Calculated properties

Si(100)-(2×1):H with one H bonded to each Si of every dimer, band of the bend of SiH bonded to three Si (2 modes per cell) at the reacting site before the step Si-H* + AlMe3 → Si-AlMe2* + CH4, 1.2 nm² cell by GGA-PBEsol → intensity-weighted centroid of the harmonic frequencies 582 1/cm